Computed values

* 4H-SiC (P63mc), interstitial Rh, 4H polytype, charge +2, spin 1/2, about Cs symmetry, nucleus: Si with 4 C at 1.87 to 1.89 Å, 3.74 Å from the atom with the most spin: r2SCAN on HSE06 geometries (remark: the isotropic part lacks core polarization) isotropic ²⁹Si hyperfine coupling a -20.3 MHz, axial ²⁹Si hyperfine coupling b (A∥ = a + 2b) -2.18 MHz